First-principles data

Crystal, Symmetry, System, Functional, Remark, Result
Cu6Zn5Al, Cmmm, -, DFT (r2SCAN), -, formation energy -0.14 eV/atom
Sn2InSb3, I4/mmm, "S dopant on a Sb site (SSb) (next to 1 In and 5 Sn), 1 of 15 replaced", PET-OMat-S (machine-learned potential), -, ΔE_sub -0.61 eV
Ru7NiSi12, C222, -, DFT-PBEsol, -, density of states within about 0.4 eV of the Fermi energy 0.338 states/eV per atom
phenacite-type Zn2GeO4, -, "Sb dopant on a Ge site (SbGe), 1 of 6 replaced", OFR2, doubtful: it includes the strain energy of another functional's geometry, ΔE_sub 2.47 eV
Zn2RhLa6, P-62m, "neutral Rh interstitial (Rh_i), 27-atom cell, μi = μi(pure element)", DFT-PBEsol, -, defect formation enthalpy ΔHf -1.12 eV
Cu3NiPt(110), Imm2, slab thickness = 6.3 Å, DFT-PBEsol, -, E_surf 1.76 J/m2
AuPt3La4Ge8, Cm, -, DFT (r2SCAN), -, formation energy -0.95 eV/atom
Mg3PdCu, Cmcm, -, DFT (r2SCAN), -, mean atomic volume 16.8 Å3/atom
Ni2VTe3, P21/m, -, rVV10, -, incompressibility 39 GPa
Zn2Mg2S3Se, R3m, "Li dopant on a Zn site (LiZn) (next to 4 S), 1 of 8 replaced", hybrid DFT (HSE06), -, calculated energy gap between occupied and unoccupied states 0.000 eV
V2NiS4(001), C2/m, slab thickness = 10.4 Å, vdW-DF2, -, density of states within about 0.2 eV of the Fermi energy 0.849 states/eV per atom
SnPt3S4Se4, Cm, "sheet, 1 layer", HSE12+SOC, -, calculated minimum direct band gap 2.158 eV
ScCoCuIn, F-43m, -, DFT-PBEsol, -, elastic stiffness c12 103.0 GPa; elastic stiffness c44 74.45 GPa; Poisson's ratio (Hill) 0.315; longitudinal sound velocity vl (polycrystalline) 4.990 km s⁻¹; transverse wave speed cT in a polycrystalline solid 2.594 km s⁻¹; elastic-constant Debye temperature TD 349.6 K
ZrHf3S2Se6, P3m1, "N dopant on a S site (NS) (site 1 of 2), 1 of 8 replaced", r2SCAN+rVV10, doubtful, ΔE_sub 1.73 eV
PdNi6, I4/mmm, "Cd substituting for Pd, 1 in 5", r2SCAN+rVV10, doubtful: it includes the strain energy of another functional's geometry, ΔE_sub 0.13 eV
K2H6PbO6, R-3, "P dopant on an O site (PO), 1 of 24 replaced", hybrid DFT (HSE06), -, ΔE_sub 4.96 eV